When one impact of a neutral 25 eV Ar atom on Si(111), with one Cl on each top Si atom (incident along the normal, aimed at a point 0.1 Å from the highest Si atom, on a line that passes 0.10 Å from Cl 2.1 Å above the top and 0.10 Å from Si at the top, slab at 0 K) is calculated with r2SCAN molecular dynamics (remark: one trajectory, not a mean), the largest depth attained by Ar along the inward normal from the uppermost host atom (negative above it) is -3.23 Å, the closest-approach distance r_min of the projectile to any chlorine atom is 1.58 Å, the energy of the most energetic Si recoil in the target is 16.85 eV and the energy of the most energetic Cl recoil in the target is 10.64 eV.